DFT results

r2SCAN+D3(BJ) predicts that the (11-20) surface of Ti2PdN in R-3m (8.8 Å slab) has a work function of 3.44 eV.
r2SCAN gives the (110) surface of Au5AgZn4 in P4/mmm (8.6 Å film) a work function of 4.73 eV.
PBEsol gives the (100) surface of Ti3GaN in P4/mbm (14.1 Å slab) a work function of 2.77 eV.
PBEsol gives the (101) surface of Sc4ZrRu5 in P4/mmm (12.5 Å slab) a work function of 3.59 eV.
AM05 predicts that the (100) surface of TiRuAgAl in I-4m2 (3.7 Å slab) has a work function of 3.40 eV.
r2SCAN+rVV10 predicts that the (010) surface of Ca3Zn2Si4 in C2/m (6.1 Å slab) (remark: doubtful: the cell's symmetry or starting geometry may have kept it from a lower structure) has a work function of 3.82 eV.
PBEsol predicts that the (100) surface of CoPd3 in I4/mmm (5.7 Å film) has a work function of 4.94 eV.
PBEsol gives the (100) surface of europium(III) fluoride in Pnma (9.9 Å slab) a work function of 6.47 eV.
r2SCAN gives a (100) film of ScAuAg (approx. thickness 9 Å, Zn instead of the outermost Ag) a work function of 3.57 eV.
HISS predicts that the (010) surface of Au2Ag6Sb in Immm (17.4 Å slab) has a work function of 3.97 eV.
rSCAN gives the (100) surface of BaGaAl in P4/nmm (8.9 Å slab) a work function of 2.82 eV.
LDA gives a (010) film of Bi2InSbTe6 (~10 Å thick, indexed on the ordered crystal's axes, outermost Sb replaced by Sc) a work function of 4.23 eV.
HISS gives the (111) surface of Sc6In2N in Fm-3m (5.1 Å slab) a work function of 4.17 eV.
SOGGA predicts that the (11-20) surface of AuInSb in P3m1 (6.1 Å slab) has a work function of 4.40 eV.
r2SCAN gives the (100) surface of V2O3 in C2/m (19.9 Å film) a work function of 4.99 eV. Experiment gives V2O3 (R-3c) a work function of 4.9 eV (photoemission spectroscopy).
HSEsol gives the (110) surface of YSc2Pd3 in P4/mmm (4.7 Å slab) a work function of 3.22 eV.
HISS predicts that the (110) surface of In3Se4 in C2/m (11.4 Å slab) has a work function of 4.57 eV.
EV93 predicts that the (11-20) surface of ScZrSnC in P63mc (8.3 Å film) has a work function of 2.91 eV.
HSE06 predicts that the (100) surface of HfTi2C in Cmmm (9.2 Å slab) has a work function of 4.02 eV.
LDA predicts that a (100) film of BaRuIrAs2 (approx. thickness 8 Å, Co instead of the outermost Ru) has a work function of 3.57 eV.
PBEsol predicts that the (110) surface of ZrAuZn2 in F-43m (4.5 Å slab) has a work function of 4.37 eV.
PBEsol gives the (101) surface of Ag4Cu in I4/m (10.0 Å slab) a work function of 4.15 eV.
PBEsol gives As substituting for Se (next to 1 Mo and 2 Ti) in a sheet of TiMoSe4 (6.25% As) a work function of 5.39 eV.
HISS gives the (110) surface of Rh3Pd in P4/mmm (7.6 Å slab) a work function of 5.29 eV.